Simulation summary

## KScHfSnO6 (Pm)
GGA-PBE results
remark: doubtful: the cell and its end members may not have kept one structure
KScSn2O6–KScHf2O6 mixing energy (Pmm2 endmembers as reference): -2.718 meV atom⁻¹